Calculated properties

HSE06 (relaxed in HSE06) gives substitutional N at the O site in low-density amorphous InGaZnO₄ (ρ = 5.24 g/cm³) (in place of an O atom that was bonded to Ga at 1.81 and 1.86 Å and Zn at 2.00 Å, Fermi level at the bottom of the conduction band, with 1/2 N₂ and 1/2 O₂ as references) (remark: a learned potential made the glass; not checked against measurements, and a related check on crystals missed; one site in one model) a defect formation energy, q = 0 of 4.56 eV and a defect formation energy, q = -1 of 4.36 eV.